## NiZnK$_4$Se$_4$ in C2/m
r2SCAN results
remark: doubtful: the cell and its end members may not have kept one structure
alloy formation enthalpy from the Immm parent compounds K$_2$NiSe$_2$ and K$_2$ZnSe$_2$: 2.008 meV atom⁻¹